With GAM, we obtain for a neutral vacancy on the As sublattice in LiK<sub>2</sub>As (Cmcm, #63) (pure-element reservoirs, 32-atom supercell) (remark: doubtful: it includes the strain energy of another functional's geometry) a formation energy E<sub>f</sub> of 2.1 eV.
Calculations on a neutral vacancy on the Ca sublattice in AuCaAs (P31m, #157) (pure-element reservoirs, 27-atom supercell) with HSE06 (remark: doubtful: it includes the strain energy of another functional's geometry) yield a formation energy E<sub>f</sub> of 3.8 eV.
With HSE06, we obtain for neutral Cd on the In site (6-fold site) in In<sub>2</sub>Cd<sub>3</sub>GeO<sub>8</sub> (Cm, #8) (pure-element reservoirs, 28-atom supercell) (remark: doubtful: it includes the strain energy of another functional's geometry) a formation energy E<sub>f</sub> of 3.5 eV.
Calculations on a neutral native Y interstitial in Zn<sub>2</sub>Ni<sub>3</sub>Y (Cmmm, #65) (pure-element reservoirs, 36-atom supercell) with HSE06 (remark: doubtful: it includes the strain energy of another functional's geometry) yield a formation energy E<sub>f</sub> of 3.6 eV.
With r2SCAN, we obtain for a neutral vacancy on the O sublattice (site 5 of 6) in a sheet of HBiSe<sub>2</sub>O<sub>6</sub> (pure-element reservoirs, 30-atom supercell) a formation energy E<sub>f</sub> of 2.3 eV.
With PBEsol, we obtain for a neutral Si vacancy (site 3 of 7) in Si (P2221) (72-atom cell, from the pure elements) a formation energy E<sub>f</sub> of 3.4 eV.
With r2SCAN+rVV10, we obtain for neutral Sn on the S site in SnAg<sub>2</sub>RaS<sub>4</sub> (I222, #23) (pure-element reservoirs, 32-atom supercell) a formation energy E<sub>f</sub> of 3.4 eV.
Calculations on neutral Mo on the Pd site in Pd<sub>4</sub>Mo (I4/m, #87) (30-atom supercell, Mo-rich conditions) with r2SCAN+D3(BJ) yield a formation energy E<sub>f</sub> of 0.5 eV.
Calculations on neutral interstitial H in Mo<sub>3</sub>K<sub>2</sub>As<sub>3</sub> (P-6m2, #187) (pure-element reservoirs, 32-atom supercell) with LDA (remark: doubtful: it includes the strain energy of another functional's geometry) yield a formation energy E<sub>f</sub> of -1.1 eV.
Calculations on a neutral vacancy on the W sublattice (15-fold site) in W<sub>5</sub>V<sub>8</sub> (R-3m, #166) (52-atom supercell, V-rich conditions) with r2SCAN+SOC (remark: doubtful: it includes the strain energy of another functional's geometry) yield a formation energy E<sub>f</sub> of 5.3 eV.
Calculations on a neutral Co vacancy (next to 6 Co, 7 Ga and 1 Sn) in Co4Ga3Sn (R-3m) (32-atom cell, from the pure elements) with PBEsol yield a formation energy E<sub>f</sub> of 0.2 eV.
Calculations on a neutral vacancy on the In sublattice in In<sub>2</sub>Ru (P4/mmm, #123) (24-atom supercell, In-rich conditions) with r2SCAN yield a formation energy E<sub>f</sub> of 2.2 eV.